When zinc replacing boron in c-BN (charge -1) is calculated with r2SCAN, the off-center displacement of Zn is 0.00 angstrom.
We ran HISS on a substitutional fluorine impurity (F_O) in amorphous In-Ga-Zn-O of composition In:Ga:Zn = 2:1:2 (at an O site originally bonded to Zn at 1.93 Å, Zn at 1.93 Å, In at 2.16 Å, In at 2.22 Å, Fermi level at the conduction band minimum, against ½F2 and ½O2) (remark: a learned potential made the glass; not checked against measurements; one site in one model; includes a lasting rearrangement of the glass) and found that its energy required to form the defect in charge state -1 is 1.07 eV.